layer-doped t-ZrO2 (P42/nmc, Al cation fraction 6.25%, adjacent cation planes parallel to the polar phase's ac plane filled in succession, charge compensated by vacancies on 1.56% of the O sublattice), stress-free, Zr30Al2O63 cell
functional: r²SCAN+rVV10
remark: not checked against measurements
K_VRH: 199 GPa
Hill-averaged shear modulus: 73 GPa